wurtzite GaN with Li on 12.5% of the cation sites and Ta on 12.5% of the cation sites, stress-free, one quasi-random Ga36Li6Ta6N48 cell, single domain; r2SCAN (remark: the same calculation in r2SCAN+rVV10 missed its lab check); d31: -1.0 pm/V; d15: -2.2 pm/V
polar orthorhombic HfO2 (space group 29) with a cation-site Te fraction of 12.5%, fully relaxed, one Hf28Te4O64 special quasirandom structure (SQS), single-domain, x_1 along the long axis and x_3 along P, with P referenced to fluorite; r2SCAN (remark: not checked against measurements); d31: -4.5 pm/V; d32: -1.0 pm/V; d15: -5.6 pm/V; d24: 6.6 pm/V
wurtzite Al0.67Sc0.33N co-doped with Mg (8.33% of cation sites) and Ti (8.33% of cation sites), unstressed single-domain crystal, disorder represented by a single Al24Sc16Ti4Mg4N48 quasirandom cell; r2SCAN (remark: the same calculation in r2SCAN+rVV10 missed its lab check; uncertain, as one strain is very soft); d31: -15.9 pm/V; d15: -1.6 pm/V
Pca21-phase ZrO2 doped with 6.25% Y and 3.12% Ge (cation-site basis) and containing 1.56% compensating O vacancies (O-site basis), fully relaxed, one Zr29Y2GeO63 special quasirandom structure (SQS), single-domain, x_1 along the long axis and x_3 along P, with P referenced to fluorite; LDA (remark: not checked against measurements); d31: -0.2 pm/V; d32: -2.8 pm/V; d15: 0.0 pm/V; d24: 10.6 pm/V
polar o-Hf0.5Zr0.5O2 with 9.38% of the cations replaced by Cd and 4.69% of the O sites left vacant as compensation, fully relaxed, one Zr15Hf14Cd3O61 special quasirandom structure (SQS), single-domain, x_1 along the long axis and x_3 along P, with P referenced to fluorite; HSE06 (remark: not checked against measurements; the polar phase is strongly distorted; a more distorted form of the stress-free polar phase is lower); d31: 2.8 pm/V; d32: -4.0 pm/V; d15: 16.1 pm/V; d24: 18.0 pm/V
polar o-ZrO2 with 18.8% of the cations replaced by Lu and 4.69% of the O sites left vacant as compensation, fully relaxed, one Zr26Lu6O61 special quasirandom structure (SQS), single-domain, x_1 along the long axis and x_3 along P, with P referenced to fluorite; HSE06 (remark: not checked against measurements; the polar phase is strongly distorted); d31: 2.5 pm/V; d32: -3.4 pm/V; d15: 2.5 pm/V; d24: 8.2 pm/V
Sr-doped ferroelectric ZrO2 (Pca21, 6.25% cation substitution, 3.12% of O sites vacant for charge compensation) with dopants filling adjacent (001) cation planes one after another, at zero stress, Zr30Sr2O62 supercell without domain walls, tensor axes: 1 long axis, 3 along P (P = 0 in fluorite); HSE06 (remark: not checked against measurements); d31: -1.2 pm/V; d32: -5.3 pm/V; d15: -3.8 pm/V; d24: 7.6 pm/V
polar orthorhombic (Pca21) ZrO2 with Y on 12.5% of the cation sites, Ge on 6.25% of the cation sites and compensating vacancies on 3.12% of the O sites, stress-free, one quasi-random Zr26Y4Ge2O62 cell, single domain, axis 1 the long one and 3 along the polarization as counted from fluorite; HSE06 (remark: not checked against measurements; the polar phase is strongly distorted); d31: 1.3 pm/V; d32: -2.0 pm/V; d15: 1.8 pm/V; d24: 14.6 pm/V